First-principles data

TiCu₄ZnGa₂ (P4/mmm, No. 123)
functional: DFT (r2SCAN)
elastic tensor component C11: 229 GPa
elastic tensor component C12: 67.6 GPa
elastic tensor component C13: 121 GPa
elastic tensor component C33: 163 GPa
elastic tensor component C44: 80.6 GPa
elastic tensor component C66: 38.2 GPa

LaNiAuSn₂ (P4/nmm, No. 129)
functional: DFT (r2SCAN)
absorptive part of the interband relative permittivity at 0.5 eV: 39
absorptive part of the interband relative permittivity at 0.75 eV: 35
absorptive part of the interband relative permittivity at 1 eV: 24
absorptive part of the interband relative permittivity at 1.25 eV: 17
absorptive part of the interband relative permittivity at 1.5 eV: 17
absorptive part of the interband relative permittivity at 2 eV: 16

Cs2Li2TiTe4 (C222)
functional: r2SCAN+rVV10
formation energy relative to the convex hull: 0.0 meV atom⁻¹
cohesive energy of the solid: 3.38 eV/atom
density ρ: 4.31 g cm⁻³
E_form (SOC): -1.187 eV/atom

Y₈Ni (P6̄2m, No. 189)
functional: DFT (r2SCAN)
logarithmic volume derivative of the magnetic moment: 1.31
bulk modulus −V(∂P/∂V): 43.4 GPa

C₁₂H₁₆N₂O₄S₂ (P2₁, No. 4)
functional: hybrid DFT (HSE06)
calculated minimum vertical gap between the valence and conduction bands: 3.65 eV
calculated Eg (with SOC): 3.61 eV

HfFe2P2 (P-3m1)
functional: DFT (r2SCAN)
average atomic basin volume of hafnium from Bader analysis: 12.9 Å³
average atomic basin volume of iron from Bader analysis: 11.5 Å³
average atomic basin volume of phosphorus from Bader analysis: 18.1 Å³

K₄NaCe₃S₈ (R3̄m, No. 166)
functional: r2SCAN+rVV10
Bader partial charge averaged over K sites: 0.81 e
Bader partial charge averaged over Na sites: 0.86 e
Bader partial charge averaged over Ce sites: 1.96 e
Bader partial charge averaged over S sites: -1.25 e

C₄N₂S₂BrCl (Pnma, No. 62)
functional: r2SCAN+rVV10 shifted to the HSE06 gap
static refractive index n(0): 2.15
high-frequency dielectric constant: 4.60
index of refraction at 589 nm: 2.47
long-wavelength birefringence: 0.958
birefringence Δn at 589 nm: 1.554
direct absorption edge (α = 1 μm⁻¹): 2.47 eV